With r2SCAN meta-GGA, we obtain for a single Co interstitial in amorphous SiOₓ, x = 1.5 (averaged over cells with only the lowest-energy site of each counted) (remark: not checked against measurements; the glass is a bond-switching model) a transition level above valence band (+1/0) of 1.07 eV and a transition level above valence band (0/-1) of 1.92 eV.